{"compound": "HfTa6O12", "space_group": "Imm2", "method": "DFT (r2SCAN)", "remark": "the magnetic order is undecided", "net magnetization [μ_B/atom]": 0.05}
{"compound": "Sr2SiB2O7", "space_group": "P21", "system": "NSP calculation", "method": "DFT (r2SCAN)", "calculated bandgap [eV]": 5.74}
{"compound": "ScGa2RhO6", "space_group": "R-3m", "method": "DFT (r2SCAN)", "mean atomic volume [A^3/atom]": 10.8}
{"compound": "Hf2Ta2N3", "space_group": "I4/mmm", "method": "DFT (PBEsol)", "calculated bandgap [eV]": 0.00}
{"compound": "LuHfPt2Sn2 (001) surface", "space_group": "I-42d", "method": "DFT (r2SCAN)", "WF [eV]": 4.29}
{"compound": "ordered Sn0.75Ge0.25", "space_group": "Pna21", "system": "temperature: 300, bands: hse06, doping: 20", "method": "r2SCAN's bands fitted to HSE06's (with spin-orbit coupling)", "HSE06+SOC band gap of the bands used (negative for band overlap) [eV]": -0.01}
{"compound": "BaSrZr2SeS5", "space_group": "Pmc21", "method": "r2SCANh", "remark": "without LO-TO splitting", "maximum zone-center phonon frequency (no LO-TO splitting) [cm⁻¹]": 401}
{"compound": "NbS3-I", "method": "r2SCAN+rVV10", "ρ [g/cm^3]": 4.09, "energy relative to the most stable decomposition products [meV per atom]": 21, "energy of cohesion [eV/atom]": 4.95, "measured": "density 4.143 g/cm³ (distorted ZrSe3 type)"}
{"compound": "V4CP3", "space_group": "P63/mmc", "method": "isotropic Eliashberg theory in PBEsol", "isotropic Eliashberg Tc [K]": 0.0}
{"compound": "epsilon-TaN", "space_group": "P-62m", "method": "r2SCAN, from the Fermi surface", "mean plasma energy ħω_p [eV]": 3.24}
{"compound": "Sc2Si3", "space_group": "P6/mmm", "method": "DFT (r2SCAN)", "net magnetization [μ_B/atom]": 0.00}
{"compound": "ZnAuPS4", "space_group": "I-4", "method": "r2SCAN+rVV10", "calculated minimum vertical gap between the valence and conduction bands [eV]": 2.41}
{"compound": "Fe2VAl", "space_group": "I-4m2", "method": "DFT (r2SCAN)", "formation energy per atom [eV/atom]": -0.13}
{"compound": "ottemannite Sn2S3", "space_group": "Pnma", "method": "r2SCAN+rVV10", "phonon mean free path at 50% cumulative lattice thermal conductivity at 300 K (BTE, r2SCAN) [nm]": 13.7, "average lattice thermal conductivity κL at 300 K without isotope scattering (Boltzmann transport equation, r2SCAN) [W/(m·K)]": 2.09, "four-phonon scattering fraction for heat-carrying modes at 300 K from the Boltzmann transport equation with r2SCAN [%]": 11.4, "highest principal lattice thermal conductivity (LTC) at 300 K from an r2SCAN phonon BTE calculation [W/(m·K)]": 4.42}
{"compound": "Tl4BaSe7", "space_group": "Pmn21", "method": "r2SCAN+rVV10", "remark": "without LO-TO splitting", "maximum zone-center phonon frequency (no LO-TO splitting) [cm⁻¹]": 211}
{"compound": "Rb4RuF6", "space_group": "R-3c", "method": "hybrid DFT (HSE06)", "highest zone-centre vibrational wavenumber from HSE06, excluding the LO shift [cm⁻¹]": 408, "HSE06 integrated intensity of the strongest infrared band [km/mol per formula unit]": 524, "ΣI_IR/V (all modes, HSE06) [km/mol per Å³]": 7.17, "relative contribution of the most intense peak to the total infrared intensity at the HSE06 level [%]": 34, "HSE06 frequency of the most intense IR mode [cm⁻¹]": 356}